Simulation summary

## amorphous InGaZnO4 (cooled at 270 K/ps), In atom (bonded to 6 O; 2.73 Å from the defect) at interstitial H (charge +1; as a hydroxyl; nearest metals Ga at 2.4 Å, Zn at 2.6 Å, Ga at 2.6 Å, In at 2.7 Å and In at 2.7 Å)
LAK on r2SCAN geometries results
remark: such values missed their lab check, which had only other elements; a learned potential made the glass; the sign means little, as η is near 1
quadrupole coupling C_Q of ¹¹⁵In: -215 MHz